First-principles data

r²SCAN+SOC gives SnZr3 [Cmcm] (keeping the Ti3Sn lattice) an electronic DOS in a window of about ±0.2 eV centered on the Fermi energy of 0.574 states/eV per atom.
r2SCAN predicts that CuGa3Sc2 [P3m1] (keeping the Sc2AuGa3 lattice) has an electronic DOS in a window of about ±0.2 eV centered on the Fermi energy of 0.200 states/eV per atom, an isotropically averaged Drude plasma energy of 2.300 eV, a basal-plane Drude plasma energy ħω_p of 2.599 eV, a Drude ħω_p (c-axis component) of 1.540 eV, a ρ × λ (directional average) of 44.58 10⁻¹⁶ Ω m² and a (ρλ)_ab of 35.43 10⁻¹⁶ Ω m².
r²SCAN+rVV10 gives Au2Ga2S3Se [P3m1] (at 3 GPa) an electronic DOS in a window of about ±0.2 eV centered on the Fermi energy of 0.303 states/eV per atom.
PBEsol+SOC predicts that Ir3V2 [I4/mmm] has an electronic DOS in a window of about ±0.2 eV centered on the Fermi energy of 1.480 states/eV per atom.